Computed values

Ir8Rh, (100) slab, roughly 8 Å in thickness, corresponding to a {110} face of the cubic parent | LDA+SOC | calculated energy band gap: 0.00 eV
Mg4ZnGa(110) surface [P4/mmm], film 11.5 angstroms in thickness | DFT (r2SCAN) | average nearest-neighbour interatomic distance: 2.842 Å | geometric slab thickness excluding atomic radii: 9.292 Å | minimum interatomic distance: 2.788 Å
BaSi2 [C2/m], Si-site Ga (site 2 of 2), site fraction 1/16 | hybrid DFT (HSE06) (remark: doubtful: the average over energy may be far from the value at the Fermi level itself, and can even change the other way) | electronic density of states near the Fermi level (within about 0.4 eV): 0.285 states/eV per atom
Ba4BiP [P4/mmm] | HISS | electronic density of states near the Fermi level (within about 0.4 eV): 0.476 states/eV per atom
AlMgZnSbO6 [R3] | hybrid DFT (HSE06) | calculated energy band gap: 4.49 eV
K2PtAs2 [Cmcm], (100) surface, 12.6 Å film | DFT (LDA) (remark: doubtful: the gap is so narrow that the bands may be crossed or inverted) | calculated Eg^dir: 0.070 eV
WCrMn4 [F-43m], Fe substituting for W, 1 in 4 | DFT-PBEsol | energy of substitution: 0.57 eV
NaLaC2O6 [Pmc21], B substituting for C (site 1 of 2), 1 in 8 | OFR2 | calculated largest gap near EF: 4.287 eV | calculated electronic gap between occupied and empty levels: 0.000 eV